Mg5Y in Cmmm by DFT (LDA) (remark: without LO-TO splitting) → highest optical phonon frequency at Γ 248 cm^-1
SiGe in P-6m2, (0001) in-plane biaxial strain of +1%, no out-of-plane cell relaxation by DFT (LDA) → E_strain 2.772 meV atom⁻¹, avg. in-plane stress (+ = tension) 2.121 GPa
RbAsH in P-1 by DFT-r2SCAN → maximum zone-centre vibrational frequency of the computational cell 2030 cm^-1
Pt2CuLi in Pmmm by DFT-HSE06 → transverse sound velocity vt of the polycrystalline aggregate 1.848 km s⁻¹, Debye characteristic temperature from elastic data 259.2 K
Mg2Rh in C2/m by DFT-HSE06 → calculated electronic band gap 0.00 eV
Mg2Sc3AlO8 in R-3m by DFT-PBEsol → ⟨ε∞⟩ 3.837, isotropic average of the lattice thermal conductivity tensor at 300 K 18.77 W/(m·K), in-plane (⊥ c) lattice thermal conductivity at 300 K 19.23 W/(m·K), lattice thermal conductivity κL along c at 300 K 17.85 W/(m·K), average lattice thermal conductivity of the isotopically pure crystal at 300 K 18.87 W/(m·K), long-wavelength index of refraction (isotropic average) 1.959
Mg4Nb2O9 in P63/m by SevenNet-l3i5+D3(BJ) (machine-learned potential) (remark: without LO-TO splitting) → highest optical phonon frequency at Γ 807 cm^-1
BaMnWO6 in P312, ε_[11-20] = -1%, uniaxial by DFT-HSE06 → net magnetization 0.33 μB per atom
BeAl2SiN4 in I-42m by DFT-HSE06 → calculated electronic band gap 4.71 eV
Ba4MgS5 in R-3m by r²SCAN+D3(BJ) (remark: doubtful: it includes the strain energy of another functional's geometry) → formation energy from the elements -2.27 eV per atom
BaSeBr in Immm by DFT-r2SCAN → length of lattice vector a 4.647 Å, lattice parameter b 6.185 Å, unit-cell parameter c 15.46 Å, crystal density 4.426 g/cm^3, mean nearest-neighbor separation 2.993 Å, shortest Se–neighbor distance in the first coordination shell 2.403 Å
ScY2N3 in Immm by DFT-PBEsol (remark: without LO-TO splitting) → highest optical phonon frequency at Γ 528 cm^-1
Ga2Se2Te in I41md, +1% uniaxial strain along [001] by WC → calculated min. direct gap 1.616 eV
MgTiO3 in Cmc21 by WC (remark: doubtful: it includes the strain energy of another functional's geometry) → formation energy from the elements -2.94 eV per atom; vs observed: MgTiO3 (R-3): formation enthalpy = -1572.6 kJ/mol (298.15 K, solution calorimetry)
RbAg2YCl6 in R-3, lattice fixed to that of KAg2YCl6 by DFT-PBEsol → low-frequency dielectric constant 7.4
BaNi2Al2 in C2/m by DFT-PBEsol → near-Fermi-level density of states (DOS, window half-width ≈ 0.2 eV) 0.601 states/eV per atom, polarization-averaged intraband plasma energy 3.838 eV, direction-averaged resistivity scaling figure of merit (ρ0λ) 15.62 10⁻¹⁶ Ω m²